First-principles data

According to rVV10, WS₃ (#221) has a density of states within about 0.2 eV of the Fermi energy of 0.633 states/eV per atom and a mean magnitude of the group velocity on the Fermi surface of 5.291 10⁵ m/s.